Computed values

HfTiSi2 (P21/m), (010) surface, 7.4 Å film by PET-MAD-S 1.6 (machine-learned potential) => surface energy 2.03 J/m2
YCu₄Al₈ (Immm), V_Al⁰ defect (10-fold site), 26-atom supercell, elemental reference states by PET-OMAD-S (machine-learned potential) => formation energy 0.68 eV
MoSSe (P-6m2), Te substituting for S, 1 in 8 by PBE+D3(BJ) => substitution energy 1.11 eV
TaVC (P3m1) by MACE-MPA-0 (machine-learned potential) => elastic constant C44 77.59 GPa, Poisson's ratio (Hill average) 0.317, longitudinal speed of sound in a polycrystal 5.993 km/s, transverse speed of sound in a polycrystal 3.099 km/s, elastic Debye temperature 444.0 K